First-principles data

| formula | space group | method | permittivity at 633 nm (ε1) | permittivity at 633 nm (ε2) |
|---|---|---|---|---|
| Ba2Pt4Zn3Ge | P-4m2 | r2SCAN meta-GGA | -7.4 | 16 |